Computed values

compound  space group  system  theory  remark  result
CoNiCu4 (010) surface  #8  7.4 Å thick  DFT (LDA)  doubtful: it includes the strain energy of another functional's geometry  surface energy 2.75 J/m²
LiZrSe2  #164  -  DFT (PBEsol)  -  density of states within about 0.2 eV of the Fermi level 0.390 states/eV per atom; mean Fermi velocity 5.372 10⁵ m/s